DFT results

Q: What does r2SCAN on HSE06 geometries give for a pair made of Ca incorporated on the Ga sublattice and Li incorporated on the Ga sublattice in β-Ga2O3 [C2/m] (charge 0, spin 1/2, on the Ga site with 4 O at a mean 1.84 Å and the Ga site with 6 O at a mean 2.00 Å, about C1 symmetry, nucleus: Ca with 6 O at 2.15 to 2.44 Å, part of the defect, 2.43 Å from the atom with the most spin)?
A: The eQV_zz/h for ⁴³Ca is -5.42 MHz and the N↑ − N↓ in the atom's Voronoi cell is 0.001 electrons.

Task: estimate the r2SCAN on HSE06 geometries result for a pair made of Ca incorporated on the Ga sublattice and Cd incorporated on the Ga sublattice in GaN (charge +1, spin 3/2, about C1 symmetry, nucleus: Ca with 4 N at 2.19 to 2.26 Å, part of the defect, 2.26 Å from the atom with the most spin) (remark: a state with opposed spins is lower; the ground state is unsure).
Answer: eQV_zz/h for ⁴³Ca -2.13 MHz and N↑ − N↓ in the atom's Voronoi cell 0.060 electrons